Computed values

PET-MAD-S 1.6 (machine-learned potential) gives the thallium potassium lead iodide TlKPb₂I₆ (P4/mmm) a formation energy of -0.98 eV/atom.

DFT-LDA gives intermetallic AlCu (Pm3̄m) (remark: doubtful: it includes the strain energy of another functional's geometry) a formation energy of -0.15 eV/atom. When AlCu (η2, C2/m) is measured, the formation enthalpy is -39.9 kJ/mol.

DFT (PBE) gives the potassium lithium bromide KLiBr₃ (R3̄c) a formation energy of -1.26 eV/atom.

r2SCAN meta-GGA gives ScFeBC (P4mm) (remark: doubtful: it includes the strain energy of another functional's geometry) a formation energy of -0.22 eV/atom.